## TaNb₂C₃ (space group P6̄2c)
LDA results
remark: doubtful: it includes the strain energy of another functional's geometry
alloy formation enthalpy from the P6̄2m parent compounds TaC and NbC: -14.00 meV per atom